Simulation summary

Na5Cu5O6F2 (P21/m) was studied in r²SCAN, where its formation enthalpy equals -1.43 eV per atom. Within r²SCAN, TiGa2Al2 (C2/m) (no spin) is found to have a formation enthalpy of -0.31 eV per atom. Within r²SCAN, Hg13Se2 (C2/m) is found to have a formation enthalpy of 0.00 eV per atom. Within PBEsol, Ti2Si (I4/mcm) is found to have a formation enthalpy of -0.73 eV per atom.